Simulation summary

isolated slab with 6 metal-atom layers built from bulk P42/nmc ZrO2 in the (101) orientation, Miller indices refer to a 3.6 × 3.6 × 5.2 Å cell, 1×2 supercell, clean surfaces by r2SCAN+rVV10 (remark: not checked against measurements) -> average bond length in cation layer 1 from the surface (averaged over both surfaces) 2.135 Å, average bond length in cation layer 2 from the surface (averaged over both surfaces) 2.157 Å, average bond length in cation layer 3 from the surface (averaged over both surfaces) 2.158 Å
m-Hf0.5Zr0.5O2 (-101) slab in vacuum (P21/c, 6 cation layers), Hf planes alternating with Zr planes, no capping or adsorbates by r2SCAN+rVV10 (remark: not checked against measurements) -> average bond length in cation layer 1 from the surface (averaged over both surfaces) 2.038 Å, average bond length in cation layer 2 from the surface (averaged over both surfaces) 2.130 Å, average bond length in cation layer 3 from the surface (averaged over both surfaces) 2.156 Å
m-HfO2 (111) slab in vacuum (P21/c, 2 cation layers), 4 O replaced by 2 F apiece on each surface per 49 Å² cell by r2SCAN+rVV10 (remark: not checked against measurements; it may have no barrier to the lower form; only metastable) -> average bond length in cation layer 1 from the surface (averaged over both surfaces) 2.074 Å